{"formula": "PdAgMn4Nb6", "sg": "I4/mmm", "xc": "rSCAN", "theoretical bandgap [eV]": 0.00}
{"formula": "Al2In2SbAs3", "sg": "Cm", "xc": "DFT (LDA)", "heat of formation [eV atom⁻¹]": -0.29}
{"formula": "ScAgFr2Br2Cl4", "sg": "I4/mmm", "xc": "HISS", "theoretical bandgap [eV]": 5.09}
{"formula": "TiVMoPt", "sg": "F-43m", "xc": "DFT (PBEsol)", "bulk modulus B0 [GPa]": 231}
{"formula": "ε-SnAg3", "case": "+1% biaxial strain in the (001) plane", "xc": "DFT (r2SCAN)", "N(E) within ~0.2 eV of EF [states/eV per atom]": 0.241, "energy difference ΔE with respect to the unstrained lattice [meV atom⁻¹]": 1.360, "direction-averaged in-plane stress σip (positive for tension) [GPa]": 1.063}
{"formula": "rock-salt cadmium sulfide", "sg": "Fm-3m", "case": "-0.5% uniaxial strain along [110]", "xc": "DFT (r2SCAN)", "ρ_calc [g/cc]": 5.908, "average nearest-neighbor distance [angstrom]": 2.725, "minimum distance from S to its nearest neighbors [angstrom]": 2.725, "maximum first-shell bond length around sulfur [angstrom]": 2.733, "mean transverse normal strain [%]": 0.150, "experiment": "unstrained CdS (greenockite, P63mc): density = 4.8 g/cm³ (specific gravity of mineral)"}
{"formula": "Na2GeN2", "sg": "I4/mmm", "case": "-1.5% biaxial strain in the (100) plane", "xc": "DFT (r2SCAN)", "remark": "without LO-TO splitting", "highest Γ-point phonon frequency [cm^-1]": 995}
{"formula": "Pd3Mg2Sb", "sg": "P-3m1", "case": "-1.2% biaxial strain in the (0001) plane", "xc": "DFT (r2SCAN)", "N(E) within ~0.2 eV of EF [states/eV per atom]": 0.325, "energy difference ΔE with respect to the unstrained lattice [meV atom⁻¹]": 3.352, "direction-averaged in-plane stress σip (positive for tension) [GPa]": -2.765}
{"formula": "ZnAg6", "sg": "C2/m", "xc": "HISS", "theoretical bandgap [eV]": 0.00}
{"formula": "CdGeN2", "sg": "I-4m2", "xc": "DFT (PBEsol)", "N(E) within ~0.2 eV of EF [states/eV per atom]": 0.102}
{"formula": "Al2GaY3N6", "sg": "P3m1", "xc": "DFT (LDA)", "average electron effective mass [mₑ]": 0.27}
{"formula": "Sc3HfZr2Ni6", "sg": "C2/m", "xc": "optB88-vdW", "N(E) within ~0.4 eV of EF [states/eV per atom]": 0.888}
{"formula": "Pd2Si", "sg": "Fm-3m", "xc": "DFT (r2SCAN)", "ρ_calc [g/cc]": 8.709, "average nearest-neighbor distance [angstrom]": 2.462, "lattice parameter a [angstrom]": 5.685, "smallest separation between any palladium atom and another atom [angstrom]": 2.462, "experiment": "Pd2Si (hexagonal, large cell, P-62m): density = 9.46 g/cm³"}
{"formula": "Sc3RhIn3Si2", "sg": "P-62m", "xc": "BEEF-vdW", "heat of formation [eV atom⁻¹]": -0.51}
{"formula": "CsFr3Br4Cl4", "sg": "Amm2", "xc": "hybrid DFT (HSE06)", "lattice parameter a [angstrom]": 7.020, "unit-cell edge length b [angstrom]": 7.020, "unit-cell edge length c [angstrom]": 22.28, "ρ_calc [g/cc]": 3.821, "average nearest-neighbor distance [angstrom]": 2.930}
{"formula": "CuAu2PS4", "sg": "I-4", "xc": "r²SCAN+D3(BJ)", "average electron effective mass [mₑ]": 0.15}
{"formula": "TaSc2LiO6", "sg": "R3", "case": "+2.25% biaxial strain in the (0001) plane", "xc": "hybrid DFT (HSE06)", "strain component in the direction normal to (0001) [%]": -1.269}
{"formula": "AgCaSrBa2", "sg": "P4/mmm", "xc": "DFT (PBEsol)", "elastic stiffness coefficient c33 [GPa]": 30.60, "elastic stiffness coefficient c44 [GPa]": 8.17, "Drude plasma energy ħω_p averaged over directions [eV]": 2.277, "ab-plane unscreened plasma frequency [eV]": 2.315, "unscreened plasma frequency along c [eV]": 2.201, "orientationally averaged ρλ figure of merit [10⁻¹⁶ Ω m²]": 36.74}
{"formula": "AgGeSiP3", "sg": "Cm", "xc": "optB88-vdW", "N(E) within ~0.2 eV of EF [states/eV per atom]": 0.092}
{"formula": "Sn2Au", "sg": "R-3m", "xc": "hybrid DFT (HSE06)", "remark": "doubtful: it includes the strain energy of another functional's geometry", "heat of formation [eV atom⁻¹]": -0.05, "experiment": "Sn2Au (ε, Pbca): formation enthalpy = -42.43 kJ/mol (273 K)"}
{"formula": "HfSr2O4", "sg": "Pbam", "xc": "r²SCAN+D3(BJ)-ATM", "theoretical bandgap [eV]": 3.97}
{"formula": "Zn3Hg2S2Te3", "sg": "R3m", "case": "-0.5% biaxial strain in the (10-10) plane", "xc": "DFT (r2SCAN)", "lowest optical phonon frequency at Γ (imaginary shown as negative) [cm^-1]": 18.18}
{"formula": "TlKS", "sg": "P2_1/m", "xc": "DFT (r2SCAN)", "remark": "doubtful", "average electron effective mass [mₑ]": 0.43}
{"formula": "PbSi3", "sg": "C2/m", "case": "on the lattice of GeSi3", "xc": "DFT (r2SCAN)", "average nearest-neighbor distance [angstrom]": 2.308, "average distance from the Pb site to its 4 nearest neighbors [angstrom]": 2.540}